DFT results

We ran RPBE//r²SCAN+rVV10 on the reaction SiH2Cl2(g) → SiH2Cl* + Cl* (dissociative adsorption) at the two atoms of one dimer (bare Si and bare Si) on otherwise H-covered Si(001)-2×1, with one C atom just under the site (2.36 nm² cell) (remark: r2SCAN+rVV10 missed its lab check on barriers) and found that its ΔE‡ (from the adsorbed state) is 0.05 eV, its energy of the transition state above the separated reactants is 0.20 eV, its E_a,rev is 1.88 eV and its max(E_j − E_i) over all states i and later states j of the reaction path is 0.20 eV.

We ran rev-vdW-DF2//r²SCAN+rVV10 on the reaction O-H* + PH2(tBu) → O-PH2* + isobutane (PH2(tBu) = (tert-butyl)phosphine) on a-Al2O3 with an OH site density of 7.2 sites/nm² (1.11 nm² cell) (remark: r2SCAN+rVV10 missed its lab check on barriers; one patch of a glass that a learned potential made; other bonds change too; the slab has a lower form) and found that its barrier height measured from the adsorbed state is 2.82 eV and its saddle-point energy relative to the isolated reactants is 1.96 eV.

When the reaction SiH4(g) → SiH3* + H* (dissociative adsorption; SiH3 goes to the As atom and H to the Ga atom) at two bonded surface atoms (bare Ga and bare As) on GaAs (111)A (clean, 2x2 reconstruction) (1.66 nm² cell) is calculated with r²SCAN+rVV10 (remark: this method missed its lab check on barriers; a higher saddle may lie on the way), the ΔE‡ (from the adsorbed state) is 0.93 eV, the energy of the transition state above the separated reactants is 0.70 eV, the E_a,rev is 0.67 eV and the max(E_j − E_i) over all states i and later states j of the reaction path is 0.93 eV.

We ran HSE06-D3(BJ)//r²SCAN+rVV10 on the reaction O-H* + MoO2Cl2 → O-MoO2Cl* + HCl (first ligand exchange) on Ge(100)-(2×1) with OH-Ge-Ge-H dimers, all oriented the same way along the row (1.28 nm² cell) (remark: r2SCAN+rVV10 missed its lab check on barriers) and found that its ΔE‡ (from the adsorbed state) is 0.74 eV, its energy of the transition state above the separated reactants is -0.53 eV, its reverse activation barrier measured from the adsorbed final state is 0.23 eV and its E_a,overall incl. desorption (largest energy increase from any state to a later one) is 0.77 eV.

We ran rev-vdW-DF2//r²SCAN+rVV10 on the etch step (*Si)2(*SiF)SiF + H2O(g) → (*Si)2SiF(OH) + *SiHF (H2O breaking the Si-Si dimer bond) on silicon (100) surface in the 2×1 reconstruction with one fluorine atom at each end of every dimer (1.18 nm² cell) (remark: r2SCAN+rVV10 missed its lab check on barriers) and found that its barrier height ΔE‡ above the adsorbed pre-reaction complex is 1.05 eV, its ΔE_TS vs. isolated reactants is 0.60 eV and its E_a,rev is 1.76 eV.

We ran RPBE//r²SCAN+rVV10 on the etch step (*N)2(*NH)SiF + HF(g) + H2O(g) → (*N)2SiF2···*NH2 + H2O(g) (HF adding across the Si-N back bond (to *NH), with H2O as the proton's relay) on β-Si3N4(0001) slab covered with 6.0 F/nm² and 6.0 NH/nm² (1.50 nm² cell) (remark: r2SCAN+rVV10 missed its lab check on barriers) and found that its barrier height ΔE‡ above the adsorbed pre-reaction complex is 1.93 eV, its ΔE_TS vs. isolated reactants is 1.59 eV and its E(TS) − E(adsorbed products) is 0.62 eV.

We ran rev-vdW-DF2//r²SCAN+rVV10 on the reaction C6H6N* + H2 → aniline + H* at a full inhibitor layer of aniline (bound by aniline → C6H6N* + ½ H2; 2.6 per nm²) on bare Mo(110) (1.54 nm² cell) (remark: r2SCAN+rVV10 missed its lab check on layers' densities and losses; a higher saddle may lie on the way) and found that its barrier height measured from the adsorbed state is 1.21 eV and its saddle-point energy relative to the isolated reactants is 1.14 eV.

We ran HSE06-D3(BJ)//r²SCAN+rVV10 on the reaction RuO3(OH)* + H2 → RuHO2(OH)2* on amorphous HfO2 with 6.7 OH per nm², carrying the product of O-H* + RuO4 → O-RuO3(OH)* (1.19 nm² cell) (remark: not checked against measurements; its electronic state is in doubt; one patch of a glass that a learned potential made; other bonds change too) and found that its barrier height measured from the adsorbed state is 1.58 eV, its saddle-point energy relative to the isolated reactants is 1.42 eV and its energy of the adsorbed products relative to the separated reactants is -0.78 eV.

When the reaction O-H* + MoCl5 → O-MoCl4* + HCl on a-TiO2 with an OH site density of 4.1 sites/nm² (1.46 nm² cell) is calculated with rev-vdW-DF2//r²SCAN+rVV10 (remark: r2SCAN+rVV10 missed its lab check on barriers; includes a surface proton's move; one patch of a glass that a learned potential made), the barrier height measured from the adsorbed state is 0.50 eV.

When the etch step (*O)2SiF2 + H(g) → (*O)SiHF2 + *O• (H• breaking the Si-O back bond, from the Si side; once the site has reacted with 1 HF) on α-cristobalite SiO2(101) with 4.9 Q3 silanols per nm² (1.63 nm² cell) is calculated with HSE06-D3(BJ)//r²SCAN+rVV10 with a CCSD(T) cluster correction (remark: this method missed its lab check on barriers; semilocal DFT tends to lower or remove radicals' barriers), the barrier height measured from the adsorbed state is 2.92 eV, the ΔE_TS (relative to the separated reactants) is 2.89 eV, the reverse reaction barrier is 0.93 eV and the largest cumulative energy rise between any state and a later one on the reaction pathway is 2.92 eV.

We ran RPBE//r²SCAN+rVV10 on the reaction Si-H* + SiH(NMe2)3 → Si-SiH(NMe2)2* + HNMe2 (ligand exchange on a hydrogen-ended surface) on Si0.5Ge0.5(100)-(2×1):H surface (one H per dimer atom) (1.22 nm² cell) (remark: not checked against measurements; one random arrangement of the alloy) and found that its ΔE‡ (from the adsorbed state) is 1.38 eV, its energy of the transition state above the separated reactants is 1.80 eV and its reverse activation barrier measured from the adsorbed final state is 0.30 eV.

We ran HSE06-D3(BJ)//r²SCAN+rVV10 on the reaction NH3(g) → NH2* + H* (dissociative adsorption; NH2 goes to the Al atom and H to the N atom) at two bonded surface atoms (bare Al and bare N) on clean (10-10) surface of AlN (1.23 nm² cell) (remark: r2SCAN+rVV10 missed its lab check on barriers) and found that its ΔE‡ (from the adsorbed state) is 0.78 eV, its energy of the transition state above the separated reactants is -1.18 eV and its E_a,rev is 1.35 eV.

We ran r²SCAN+rVV10 on the reaction NH3 → NH2* + H* on bare Ru(0001) slab (1.01 nm² cell) (remark: this method missed its lab check on barriers) and found that its barrier height measured from the adsorbed state is 1.23 eV and its saddle-point energy relative to the isolated reactants is -0.06 eV.

When the reaction pyrrole → C4H4N* + H* (by C-H scission) on bare W(110) slab (1.13 nm² cell) is calculated with RPBE//r²SCAN+rVV10 (remark: r2SCAN+rVV10 missed its lab check on barriers), the barrier height measured from the adsorbed state is 0.92 eV and the saddle-point energy relative to the isolated reactants is -0.09 eV.

We ran r²SCAN+rVV10 on the reaction SiMe(NMe2)3 → C7H20N3Si* + H* (by C-H scission, on the surface's metal atoms; SiMe(NMe2)3 = tris(dimethylamino)(methyl)silane) on bare TiN(100) (1.16 nm² cell) (remark: this method missed its lab check on barriers) and found that its barrier height measured from the adsorbed state is 1.67 eV and its saddle-point energy relative to the isolated reactants is 0.36 eV.

We ran HSE06-D3(BJ)//r²SCAN+rVV10 on the reaction O-H* + MoO2Cl2 → O-MoO2Cl* + HCl (first ligand exchange) on monoclinic ZrO2(-111) ALD starting surface with 4.5 bridging hydroxyls (OH) per nm² (1.33 nm² cell) (remark: r2SCAN+rVV10 missed its lab check on barriers) and found that its ΔE‡ (from the adsorbed state) is 0.59 eV, its energy of the transition state above the separated reactants is -2.22 eV, its reverse activation barrier measured from the adsorbed final state is 0.34 eV and its E_a,overall incl. desorption (largest energy increase from any state to a later one) is 0.68 eV.